{"compound": "low-density amorphous InGaZnO4 (5.53 g/cm³)", "system": "96 O atoms, sample 2, generated by quenching, no defect introduced", "method": "DFT-r2SCAN", "remark": "not checked against measurements; a learned potential made the glass", "mean initial-state O 1s BE shift from the all-site mean for the 10 sites with 1 In, 1 Ga and 2 Zn nearest neighbours [eV]": 0.06}